ordered Ta1.5Nb0.5MoC3 (space group P3m1, No. 156) / HSE06 hybrid DFT / V/N 10.7 Å^3/atom
ordered MoOI3.5Br0.5 (space group P1, No. 1) / rVV10 / D(E) averaged from about 0.4 eV below to about 0.4 eV above EF 0.591 states/eV per atom
MgYB4 (space group P6/mmm, No. 191), 1:1 superlattice / DFT (PBEsol) / bulk resistivity × MFP, basal plane 14.51 10⁻¹⁶ Ω m² / ρ × λ parallel to the c axis 16.11 10⁻¹⁶ Ω m² / Poisson's ratio (Hill) 0.211 / vL (polycrystal) 8.519 km s⁻¹ / speed of sound (shear waves, polycrystal) 5.153 km s⁻¹ / elastic-constant Debye temperature TD 771.0 K
Pb3SrSe4 (space group Cmmm, No. 65) / BEEF-vdW / calculated band gap 0.94 eV